DFT results

Q: What does r²SCAN give for an H atom (neighbours Zn at 1.59 Å (which has 3 O), Zn at 1.88 Å (4 O); nearest O at 2.40 and 2.59 Å) at an O vacancy holding one H (charge -1; as H on metal; the missing O was bonded to 1 In and 3 Zn; nearest metals Zn at 1.5 Å, Zn at 1.7 Å, Zn at 1.8 Å, Zn at 2.6 Å and Zn at 2.9 Å) in a-InZnO (In:Zn = 1:3) (remark: such values missed their lab check, which had only other elements; a learned potential made the glass; metals trap two of the electrons, and in HSE06 such forms are almost never as stable as charge +1)?
A: The ²H NMR quadrupolar coupling parameter C_Q is 0.078 MHz and the asymmetry parameter η of the electric field gradient tensor is 0.06.

Q: What does LAK on r2SCAN geometries give for an H atom (of a hydroxyl; nearest O at 0.999 and 1.66 Å; its O has In at 2.07 Å (which has 5 O), In at 2.16 Å (6 O)) at interstitial H (charge +1; as a hydroxyl; nearest metals In at 2.7 Å, In at 2.8 Å, In at 2.9 Å, In at 3.0 Å and In at 3.1 Å) in amorphous In-Ga-Zn-O (In:Ga:Zn = 4:1:1) (remark: such values missed their lab check, which had only other elements; a learned potential made the glass; includes a lasting rearrangement of the glass)?
A: The ²H NMR quadrupolar coupling parameter C_Q is 0.195 MHz and the asymmetry parameter η of the electric field gradient tensor is 0.04.

Q: What does r²SCAN give for an H atom (of a hydroxyl; nearest O at 0.972 and 2.28 Å; its O has Zn at 2.06 Å (which has 4 O), In at 2.28 Å (6 O), In at 2.29 Å (6 O)) at interstitial H (charge +1; as a hydroxyl; nearest metals Zn at 2.5 Å, In at 2.6 Å, In at 2.6 Å, Zn at 2.6 Å and Zn at 2.9 Å) in a-InZnO (In:Zn = 1:1) (remark: such values missed their lab check, which had only other elements; a learned potential made the glass; includes a lasting rearrangement of the glass)?
A: The ²H NMR quadrupolar coupling parameter C_Q is 0.278 MHz and the asymmetry parameter η of the electric field gradient tensor is 0.03.

Q: What does r²SCAN give for an H atom (of a hydroxyl; nearest O at 0.973 and 2.39 Å; its O has In at 2.11 Å (which has 5 O), Zn at 2.17 Å (4 O), Zn at 2.19 Å (4 O)) at interstitial H (charge +1; as a hydroxyl; nearest metals In at 2.6 Å, Zn at 2.7 Å, Zn at 2.7 Å, Zn at 2.7 Å and Ga at 3.3 Å) in amorphous InGaZnO4 of low density (5.24 g/cm³) (remark: such values missed their lab check, which had only other elements; a learned potential made the glass)?
A: The ²H NMR quadrupolar coupling parameter C_Q is 0.279 MHz and the asymmetry parameter η of the electric field gradient tensor is 0.03.

Task: estimate the HSE06 on r2SCAN geometries result for an H atom (of a hydroxyl; nearest O at 0.969 and 2.40 Å; its O has Zn at 2.08 Å (which has 5 O), Zn at 2.10 Å (4 O), In at 2.35 Å (3 O)) at interstitial H (charge -1; as a hydroxyl; nearest metals Zn at 2.3 Å, Zn at 2.5 Å, Zn at 2.6 Å, In at 2.9 Å and Zn at 2.9 Å) in amorphous In-Ga-Zn-O (In:Ga:Zn = 1:1:2) (remark: such values missed their lab check, which had only other elements; a learned potential made the glass; it may ionize in a larger cell; metals trap two of the electrons, and in HSE06 such forms are almost never as stable as charge +1; includes a lasting rearrangement of the glass).
Answer: ²H NMR quadrupolar coupling parameter C_Q 0.296 MHz and asymmetry parameter η of the electric field gradient tensor 0.03

Q: What does HSE06 on r2SCAN geometries give for an H atom (of a hydroxyl; nearest O at 1.048 and 1.45 Å; its O has Ga at 1.89 Å (which has 4 O), Ga at 1.89 Å (4 O)) at interstitial H (charge +1; as a hydroxyl; nearest metals Ga at 2.2 Å, Ga at 2.3 Å, Ga at 2.6 Å, Ga at 2.8 Å and Ga at 3.4 Å) in a-GaZnO (Ga:Zn = 2:1) (remark: such values missed their lab check, which had only other elements; a learned potential made the glass)?
A: The ²H NMR quadrupolar coupling parameter C_Q is 0.107 MHz and the asymmetry parameter η of the electric field gradient tensor is 0.26.

Task: estimate the HSE06 on r2SCAN geometries result for an H atom (neighbours Ga at 1.57 Å (which has 3 O); nearest O at 2.74 and 2.78 Å) at interstitial H (charge -1; as H on metal; nearest metals Ga at 1.6 Å, Ga at 2.4 Å, Zn at 2.5 Å, Zn at 3.0 Å and In at 3.5 Å) in amorphous In-Ga-Zn-O (In:Ga:Zn = 2:2:1) (remark: such values missed their lab check, which had only other elements; a learned potential made the glass; usually not the lowest form at this charge; includes a lasting rearrangement of the glass).
Answer: ²H NMR quadrupolar coupling parameter C_Q 0.074 MHz and asymmetry parameter η of the electric field gradient tensor 0.08

Task: estimate the HSE06 on r2SCAN geometries result for an H atom (of a hydroxyl; nearest O at 0.971 and 2.37 Å; its O has Ga at 1.94 Å (which has 5 O), Ga at 2.00 Å (5 O)) at an O vacancy holding two H (charge +2; as one H on metal and a hydroxyl; the missing O was bonded to 1 In, 1 Ga and 2 Zn; nearest metals Ga at 1.7 Å, Zn at 2.1 Å, Zn at 2.3 Å, In at 2.8 Å and Ga at 3.5 Å) in amorphous In-Ga-Zn-O (In:Ga:Zn = 1:3:2) (remark: such values missed their lab check, which had only other elements; a learned potential made the glass).
Answer: ²H NMR quadrupolar coupling parameter C_Q 0.286 MHz and asymmetry parameter η of the electric field gradient tensor 0.10

Task: estimate the HSE06 on r2SCAN geometries result for an H atom (of a hydroxyl; nearest O at 0.985 and 2.04 Å; its O has In at 2.24 Å (which has 6 O), In at 2.27 Å (6 O)) at interstitial H (charge -1; as a hydroxyl; nearest metals In at 2.6 Å, In at 2.7 Å, In at 3.0 Å, In at 3.1 Å and In at 3.2 Å) in In2O3 in the amorphous phase (remark: such values missed their lab check, which had only other elements; a learned potential made the glass; it may ionize in a larger cell; metals trap two of the electrons, and in HSE06 such forms are almost never as stable as charge +1; includes a lasting rearrangement of the glass).
Answer: ²H NMR quadrupolar coupling parameter C_Q 0.241 MHz and asymmetry parameter η of the electric field gradient tensor 0.03

Task: estimate the r²SCAN result for an H atom (of a hydroxyl; nearest O at 0.973 and 2.33 Å; its O has Zn at 1.98 Å (which has 4 O), Zn at 2.12 Å (4 O), In at 2.57 Å (6 O)) at interstitial H (charge -1; as a hydroxyl; nearest metals Zn at 2.5 Å, Zn at 2.5 Å, Zn at 2.7 Å, In at 2.9 Å and Zn at 3.1 Å) in a-InZnO (In:Zn = 1:2) (remark: such values missed their lab check, which had only other elements; a learned potential made the glass; it may ionize in a larger cell; metals trap two of the electrons, and in HSE06 such forms are almost never as stable as charge +1; includes a lasting rearrangement of the glass).
Answer: ²H NMR quadrupolar coupling parameter C_Q 0.281 MHz and asymmetry parameter η of the electric field gradient tensor 0.03

Task: estimate the HSE06 on r2SCAN geometries result for an H atom (of a hydroxyl; nearest O at 1.011 and 1.61 Å; its O has Zn at 2.04 Å (which has 5 O), Zn at 2.09 Å (4 O), In at 2.22 Å (6 O)) at an O vacancy holding two H (charge +2; as one H on metal and a hydroxyl; the missing O was bonded to 2 In and 1 Ga; nearest metals Ga at 1.7 Å, In at 2.1 Å, Zn at 3.2 Å, In at 3.3 Å and Zn at 3.4 Å) in amorphous In-Ga-Zn-O (In:Ga:Zn = 5:1:6) (remark: such values missed their lab check, which had only other elements; a learned potential made the glass).
Answer: ²H NMR quadrupolar coupling parameter C_Q 0.170 MHz and asymmetry parameter η of the electric field gradient tensor 0.07

Task: estimate the LAK on r2SCAN geometries result for an H atom (of a hydroxyl; nearest O at 0.984 and 1.88 Å; its O has In at 2.24 Å (which has 6 O), In at 2.32 Å (3 O), In at 2.38 Å (6 O)) at interstitial H (charge -1; as a hydroxyl; nearest metals In at 2.4 Å, In at 2.5 Å, In at 2.6 Å, In at 2.9 Å and In at 3.1 Å) in amorphous In-Ga-Zn-O (In:Ga:Zn = 10:1:1) (remark: such values missed their lab check, which had only other elements; a learned potential made the glass; it may ionize in a larger cell; metals trap two of the electrons, and in HSE06 such forms are almost never as stable as charge +1).
Answer: ²H NMR quadrupolar coupling parameter C_Q 0.243 MHz and asymmetry parameter η of the electric field gradient tensor 0.04

Task: estimate the r²SCAN result for an H atom (of a hydroxyl; nearest O at 1.022 and 1.50 Å; its O has Ga at 1.94 Å (which has 5 O), In at 2.18 Å (6 O), In at 2.54 Å (6 O)) at interstitial H (charge +1; as a hydroxyl; nearest metals Ga at 2.4 Å, Ga at 2.5 Å, In at 2.5 Å, In at 2.6 Å and Ga at 3.1 Å) in amorphous In-Ga oxide (In:Ga = 1:1) (remark: such values missed their lab check, which had only other elements; a learned potential made the glass).
Answer: ²H NMR quadrupolar coupling parameter C_Q 0.142 MHz and asymmetry parameter η of the electric field gradient tensor 0.05

Task: estimate the r²SCAN result for an H atom (neighbours Ga at 1.55 Å (which has 3 O), Ga at 2.04 Å (4 O); nearest O at 2.40 and 2.53 Å) at interstitial H (charge -1; as H on metal; nearest metals Ga at 1.5 Å, Ga at 2.0 Å, Ga at 3.2 Å, Zn at 3.3 Å and Ga at 3.6 Å) in a-GaZnO (Ga:Zn = 5:1) (remark: such values missed their lab check, which had only other elements; a learned potential made the glass; usually not the lowest form at this charge; includes a lasting rearrangement of the glass).
Answer: ²H NMR quadrupolar coupling parameter C_Q 0.080 MHz and asymmetry parameter η of the electric field gradient tensor 0.24

Task: estimate the HSE06 on r2SCAN geometries result for an H atom (of a hydroxyl; nearest O at 0.964 and 2.43 Å; its O has Zn at 1.98 Å (which has 5 O), Ga at 2.02 Å (5 O)) at interstitial H (charge -1; as a hydroxyl; nearest metals Zn at 2.5 Å, Ga at 2.5 Å, In at 2.6 Å, Zn at 2.6 Å and Zn at 2.9 Å) in amorphous In-Ga-Zn-O (In:Ga:Zn = 1:3:6) (remark: such values missed their lab check, which had only other elements; a learned potential made the glass; metals trap two of the electrons, and in HSE06 such forms are almost never as stable as charge +1; includes a lasting rearrangement of the glass).
Answer: ²H NMR quadrupolar coupling parameter C_Q 0.304 MHz and asymmetry parameter η of the electric field gradient tensor 0.07

Task: estimate the HSE06 on r2SCAN geometries result for an H atom (neighbours Zn at 1.63 Å (which has 3 O), Zn at 1.72 Å (3 O); nearest O at 2.85 and 2.87 Å) at an O vacancy holding two H (charge 0; as two H on metals; the missing O was bonded to 1 In, 1 Ga and 2 Zn; nearest metals Zn at 2.0 Å, Zn at 2.0 Å, Ga at 2.5 Å, In at 2.8 Å and Zn at 3.1 Å) in amorphous In-Ga-Zn oxide (In:Ga:Zn = 2:1:2) (remark: such values missed their lab check, which had only other elements; a learned potential made the glass; includes a lasting rearrangement of the glass).
Answer: ²H NMR quadrupolar coupling parameter C_Q 0.059 MHz and asymmetry parameter η of the electric field gradient tensor 0.59